compound & space group & system & method & remark & result \\
\hline
Ni5Se2Sn & I4/mmm & nanosheet, 2 layers & HSEsol & - & DOS within ~0.2 eV of E_F 0.407 states/eV per atom \\
N3YZr2 & P-3m1 & - & r2SCAN-L & - & DOS within ~0.2 eV of E_F 0.276 states/eV per atom \\
NiY2Zn & Fm-3m & (1 1 0) surface, 7.3 Å film & DFT-r2SCAN & - & DOS within ~0.2 eV of E_F 0.869 states/eV per atom \\
In8Mg & - & (001)-oriented slab, about 10 Å thick, with Cd for the outermost In & DFT-HSE06 & doubtful & DOS within ~0.2 eV of E_F 0.397 states/eV per atom \\
SrPdAgSi2 & I-4m2 & - & r2SCAN+rVV10 & - & DOS within ~0.2 eV of E_F 0.402 states/eV per atom \\
Ti2AlC & R3m & (11-20) surface, 7.6 Å film & DFT (LDA) & - & DOS within ~0.2 eV of E_F 0.805 states/eV per atom \\
CaCuGaLa & F-43m & (1 1 0) surface, 5.1 Å film & HSE12s & - & DOS within ~0.2 eV of E_F 0.761 states/eV per atom \\
Ag2GaZn8 & C2/m & (1 0 0) surface, 13.4 Å film & r2SCAN+D3(BJ)-ATM & - & DOS within ~0.2 eV of E_F 0.288 states/eV per atom \\
Mg4Zr5 & I4/mmm & - & vdW-DF3-opt1 & - & DOS within ~0.2 eV of E_F 1.083 states/eV per atom \\
Sc3Te4 & C2/m & (0 0 1) surface, 12.6 Å film & DFT-PBEsol & - & DOS within ~0.2 eV of E_F 0.585 states/eV per atom \\
IrMnNbRu & F-43m & (1 1 0) surface, 6.5 Å film & DFT-HSE06 & - & DOS within ~0.2 eV of E_F 0.393 states/eV per atom; degree of spin polarisation around E_F 30.10 %; maximum spin magnetic moment on a single atom 4.375 μB \\
V & - & (0001)-oriented slab, about 11 Å thick, with Mn for the outermost V & DFT-PBEsol & - & DOS within ~0.2 eV of E_F 1.374 states/eV per atom \\
Ni6SeSnTe & I4mm & - & HSEsol & - & DOS within ~0.2 eV of E_F 0.431 states/eV per atom \\
MnNi5 & Cmmm & - & DFT-PBEsol & - & DOS within ~0.2 eV of E_F 1.166 states/eV per atom; degree of spin polarisation around E_F -19.05 %; polycrystalline shear modulus in the Voigt-Reuss-Hill approximation 105.7 GPa; E_Hill 271.3 GPa; maximum spin magnetic moment on a single atom 3.047 μB; Voigt-Reuss-Hill Poisson ratio ν_VRH 0.284 \\
La2Sb & Pnma & (001) surface, 15.7 Å film & HSE12 & - & DOS within ~0.2 eV of E_F 0.794 states/eV per atom \\
NbPt & Pmma & (100) surface, 4.6 Å film & DFT-PBEsol & - & DOS within ~0.2 eV of E_F 1.380 states/eV per atom \\
AgAl3Cu & I4mm & (1 1 0) surface, 11.9 Å film & DFT (LDA) & doubtful & DOS within ~0.2 eV of E_F 0.500 states/eV per atom \\
Mo4NbW & Cmm2 & - & DFT-HSE06 & - & DOS within ~0.2 eV of E_F 0.386 states/eV per atom \\
B6Tb & Pm-3m & - & PBEsol+SOC & - & DOS within ~0.2 eV of E_F 0.948 states/eV per atom; maximum spin magnetic moment on a single atom 5.470 μB; largest orbital moment magnitude on any atom 2.047 μB \\
CoSnZn & Ama2 & - & DFT-PBEsol & - & DOS within ~0.2 eV of E_F 0.561 states/eV per atom; polycrystalline shear modulus in the Voigt-Reuss-Hill approximation 49.27 GPa; E_Hill 127.8 GPa; Voigt-Reuss-Hill Poisson ratio ν_VRH 0.297; isotropic aggregate V_P 4.572 km s⁻¹; transverse sound velocity v_t of the polycrystalline aggregate 2.456 km s⁻¹ \\
Pd3CuGa2 & P4/mmm & (110) surface, 8.8 Å film & DFT-PBEsol & - & DOS within ~0.2 eV of E_F 0.389 states/eV per atom \\
MnRhTe & - & (110) film, about 11 Å thick (on the ordered crystal's own axes) & optB88-vdW & - & DOS within ~0.2 eV of E_F 0.437 states/eV per atom; degree of spin polarisation around E_F 94.49 %; maximum spin magnetic moment on a single atom 3.975 μB \\
CuNi & R-3m & (10-11) surface, 4.3 Å film & DFT (LDA) & - & DOS within ~0.2 eV of E_F 1.352 states/eV per atom; degree of spin polarisation around E_F -71.73 %; maximum spin magnetic moment on a single atom 0.560 μB \\
HfZrCoNi & Amm2 & - & HSE12s & - & DOS within ~0.2 eV of E_F 0.637 states/eV per atom; average electron speed at the Fermi level 3.419 10⁵ m/s \\
Cu5Pt6Sb & - & (001)-oriented slab, about 12 Å thick (on the ordered crystal's own axes) & DFT-HSE06 & - & DOS within ~0.2 eV of E_F 0.279 states/eV per atom \\
CrPd8 & I4/mmm & - & r2SCAN+rVV10 & not the ground state & DOS within ~0.2 eV of E_F 1.475 states/eV per atom; degree of spin polarisation around E_F 44.88 %; maximum spin magnetic moment on a single atom 3.314 μB \\
ordered Ta0.6Nb0.4C & Immm & - & DFT-HSE06 & - & DOS within ~0.2 eV of E_F 0.278 states/eV per atom \\
AgCo2Cu & I4/mmm & (1 0 0) surface, 3.6 Å film & DFT-r2SCAN & - & DOS within ~0.2 eV of E_F 0.536 states/eV per atom; maximum spin magnetic moment on a single atom 2.109 μB \\
URu2Si2 & I4/mmm & (100) surface, 4.1 Å film & DFT-r2SCAN & not the ground state; doubtful: this method may have relaxed the cell to another structure than the given one & DOS within ~0.2 eV of E_F 0.572 states/eV per atom; degree of spin polarisation around E_F 26.99 %; maximum spin magnetic moment on a single atom 0.917 μB \\
Au2CaMg & P4/mmm & (1 1 0) surface, 9.7 Å film & r2SCAN+SOC & doubtful & DOS within ~0.2 eV of E_F 0.378 states/eV per atom \\
Pd8InGa2 & Immm & (001) surface, 12.1 Å film & DFT-PBEsol & - & DOS within ~0.2 eV of E_F 0.442 states/eV per atom \\
GeTiV & P4/nmm & - & DFT-r2SCAN & - & DOS within ~0.2 eV of E_F 0.543 states/eV per atom \\